Simulation summary

Q: What does optB88-vdW//rev-vdW-DF2 give for the reaction Ru(EtCp)2* → Ru(cyclo[C(CHCH3)CHCHCHCH])(EtCp)* + H* on Ru(0001) precovered with 5.0 H per nm² (1.59 nm² cell) (remark: the same calculation in rev-vdW-DF2 missed its lab check on clean surfaces' barriers; the search may have missed a lower arrangement of the layer)?
A: The activation barrier from the adsorbed reactant is 0.61 eV and the energy of the transition state less that on the clean surface, both relative to the gas is 0.09 eV.

Task: estimate the rev-vdW-DF2//r²SCAN+rVV10 result for the reaction Mo(C6H6)2 → C12H11Mo* + H* (by C-H scission) at a full inhibitor layer of (dimethylamino)trimethylsilane (bound by SiMe3(NMe2) → SiC5H14N* + ½ H2; 2.0 per nm²), less one molecule per cell, on clean Mo(110) (simulation cell cross-section 1.54 nm²) (remark: not checked against measurements; a structure isn't fully relaxed).
Answer: transition-state energy (relative to the separated reactants) -2.65 eV, shift of the transition-state energy by the inhibitor (inhibited less uninhibited surface, each at its best site) 0.28 eV and reaction energy (from the separated reactants to the adsorbed products) -3.26 eV

Q: What does LAK on r²SCAN geometries give for a Ga atom (bonded to 5 O; 3.53 Å from the defect) at interstitial H (charge -1; as H on metal; nearest metals Ga at 1.7 Å, Ga at 1.8 Å, Ga at 2.6 Å, Ga at 3.2 Å and Ga at 3.4 Å) in Ga2O3 (amorphous) (remark: such values missed their lab check; a learned potential made the glass; usually not the lowest form at this charge)?
A: The quadrupole coupling C_Q of ⁷¹Ga is 9.5 MHz.

Task: estimate the r²SCAN with HSE06 band edges result for Br_{C} in 3C-SiC [F-43m, cubic] (remark: an unsure finite-size correction; such peaks were too low in GaN).
Answer: emission peak if radiative (hole capture at charge +2) 1.29 eV

Q: What does hybrid DFT (HSE06) give for N on O's site in InGaZnO4 [P2/m] (with its cations ordered, on the O site with 2 Ga + 2 Zn neighbours at a mean 1.99 Å, net spin 1 μB at charge +2 and 2 μB at charge +1, in a metastable form at charge +1) (remark: one charge is never the lowest (negative U); one charge would lose its carrier to a band; such energies were too low in their lab check)?
A: The vertical photoionization energy (electron release from charge +1) is 0.92 eV and the vertical emission energy if radiative (hole capture at charge +1) is 2.10 eV.

Q: What does r²SCAN on HSE06 geometries give for Fe_{i} in baddeleyite-type HfO2 (charge +3, spin 3/2, about Ci symmetry, nucleus: O with 3 Hf at 2.07 to 2.08 Å, 3.63 Å from the atom with the most spin, mean of 2 alike)?
A: The net spin on the atom (in its Voronoi cell) is 0.005 electrons.

Task: estimate the rev-vdW-DF2 result for the P2 adsorbate on Ir(111).
Answer: shortest bond from adsorbate P to surface Ir 2.24 Å and P-P bond length within the adsorbate 2.34 Å

Task: estimate the r²SCAN+rVV10 result for the band of the free N-H stretch of weakly hydrogen-bonded NH2 bonded to Si (one mode per cell) at the reacting site after the step N-HfCl3* + NH3 → N-HfCl2(NH2)* + HCl (earlier: HfCl4 binds at N-H and loses Cl as HCl) on (0001) face of beta-Si3N4 carrying 6.0 NH2 sites and 6.0 NH sites per nm² (supercell cross-section 1.5 nm²) (remark: such values missed their lab check in r2SCAN+rVV10; the product may have lower forms).
Answer: harmonic wavenumber 3549 cm-1 and harmonic wavenumber with D in place of H 2605 cm-1

Task: estimate the r²SCAN+rVV10 result for an isolated slab with 5 metal-atom layers built from bulk ferroelectric Pca21 Hf0.5Zr0.5O2 in the (111) orientation (polar axis c, Hf and Zr in alternate planes, with 1 × (O replaced by N on the positive face and O replaced by F on the negative face) per 45 Å² cell) (remark: not checked against measurements).
Answer: mean bond length of O bound to 4 cations (at the polarization's negative face) 2.18 Å and mean Bader charge of O bound to 4 cations (at the polarization's negative face) -1.33 e

Task: estimate the transition-state theory on r²SCAN+rVV10 result for the reaction [C2H3O2]* + WCl5 → Cl* + [C2H3O2]WCl4* at a full inhibitor layer of acetic acid (bound by AcOH → C2H3O2* + ½ H2; 7.4 per nm²), less one molecule per cell, on clean W(110) (A = 1.48 nm², P = 10 Pa) (remark: not checked against measurements; a structure isn't fully relaxed; an upper limit; each molecule is taken to wait as the bound ion; from a constrained structure, not a true saddle; the true top may be higher; with estimated vibrations).
Answer: log10 of the reaction probability per collision (400 °C) -10.8

Task: estimate the scalar-relativistic PBE0 result for the As + Xe system (two neutral atoms in free space) (lowest-energy state found, separate α and β spatial orbitals) (remark: unlike r2SCAN's).
Answer: net number of unpaired spins (0.5 Å apart) 3 and net number of unpaired spins (2.6 Å apart) 1

Q: What does DFT (PBEsol) give for wurtzite Al0.75Sc0.25N doped with 12.5% In on the cation sites (zero stress, single Al30Sc12In6N48 SQS, homogeneous polarization switching via the nonpolar h-BN-like phase) (remark: not checked against measurements)?
A: The switching barrier is 125.2 meV per formula unit, the energy of the reversed state relative to the start, with the dopants left in place is 6.2 meV per formula unit and the spontaneous polarization (half the charge switched along c) is 115.8 μC/cm².

Task: estimate the DFT (r2SCAN) result for Co_Al at the Σ5 (310)[001] STGB of CsCl-type RuAl (replacing Al at the most open boundary site, coverage of one solute atom per 0.84 nm²) (remark: not checked against measurements).
Answer: segregation energy from a substitutional site in bulk RuAl (negative if bound) -0.24 eV

Task: estimate the LAK ΔSCF on r²SCAN geometries result for a Zn atom (neighbours O at 1.89, 1.93 and 2.08 Å; H at 1.72 Å; nearest metal In at 2.93 Å; 1.72 Å from the defect) at an O vacancy holding two H (charge +2; as one H on metal and a hydroxyl; the missing O was bonded to 3 In and 1 Zn; nearest metals Zn at 1.8 Å, In at 2.1 Å, In at 2.4 Å, In at 2.4 Å and Ga at 3.8 Å) in amorphous 2:1:1 indium-gallium-zinc oxide (remark: not checked against measurements; a learned potential made the glass; without the cell's charged background, about 0.2 eV higher per unit of positive charge).
Answer: core-level Zn 2p binding-energy shift (relative to its element's mean in the defect-free film) 0.39 eV

Q: What does r²SCAN on r²SCAN+rVV10 geometries give for a C atom (bonded to 3 C and Mg; one of 2 alike) of intact adsorbed Mg(EtCp)2 on α-cristobalite SiO2(101) with 4.9 single silanols per nm² (coverage 0.61 per nm²)?
A: The Bader charge of C (ground state) is -0.18 e, the Bader charge of C (with the core hole, counting its charge) is -1.27 e, the adsorbate's gain of Bader electrons with the core hole (which overstates the charge transfer) is 0.06 and the range of the initial-state C 1s shifts over the like atoms (highest less lowest) is 0.13 eV.

Q: What does DFT (LDA) give for wurtzite AlN with B on 16.7% of the cation sites ((0001) film at +3% biaxial strain, one quasi-random Al40B8N48 cell, lowest unconstrained path found for polarization reversal in 48 formula units) (remark: not checked against measurements)?
A: The switching barrier is 68.9 meV per formula unit.